Formula & Space group & Functional & Magnetization M [μB per atom] \\
\hline
orthorhombic Al2 Ni3 Ta1 & Cmmm, #65 & DFT (r2SCAN) & 0.00 \\